{"formula": "C (carbon)", "sg": "No. 227", "case": "[110] compression with full transverse and shear relaxation", "xc": "r²SCAN", "C–C distance for the most elongated neighbor pair under 0% compressive strain [angstrom]": 1.541, "C–C distance for the most elongated neighbor pair under 0.8% compressive strain [angstrom]": 1.541, "C–C distance for the most elongated neighbor pair under 2% compressive strain [angstrom]": 1.541, "C–C distance for the most elongated neighbor pair under 4% compressive strain [angstrom]": 1.541, "C–C distance for the most elongated neighbor pair under 6% compressive strain [angstrom]": 1.541, "C–C distance for the most elongated neighbor pair under 8% compressive strain [angstrom]": 1.540}